Computed values

DFT-r2SCAN predicts that rhombohedral Mg2SnN (R-3m) has a V_zz at the N nucleus of 2.43 ×10²¹ V/m², an asymmetry parameter of the electric field gradient at N of 0.00, an absolute value of the nuclear quadrupole coupling constant of nitrogen of 1.20 MHz and a highest zero-field quadrupole resonance frequency of the N nuclei of 0.901 MHz.

r2SCAN+U gives FeAsO4 (P6422) a V_zz at the Fe nucleus of 2.72 ×10²¹ V/m², an asymmetry parameter of the electric field gradient at Fe of 0.65, a V_zz at the As nucleus of 0.66 ×10²¹ V/m², an asymmetry parameter of the electric field gradient at As of 0.94, an absolute value of the nuclear quadrupole coupling constant of arsenic of 4.96 MHz and a highest zero-field quadrupole resonance frequency of the As nuclei of 2.82 MHz.

r2SCAN+rVV10 gives orthorhombic Rb2AmCl5 (Pnma) a V_zz at the Rb nucleus of 2.16 ×10²¹ V/m², an asymmetry parameter of the electric field gradient at Rb of 0.93, an absolute value of the nuclear quadrupole coupling constant of rubidium of 6.96 MHz and a highest zero-field quadrupole resonance frequency of the Rb nuclei of 3.95 MHz.

DFT-r2SCAN gives tetragonal BaPd2SnSb (P4/nmm) a V_zz at the Sb nucleus of 6.13 ×10²¹ V/m², an asymmetry parameter of the electric field gradient at Sb of 0.00, an absolute value of the nuclear quadrupole coupling constant of antimony of 80.4 MHz and a highest zero-field quadrupole resonance frequency of the Sb nuclei of 24.1 MHz.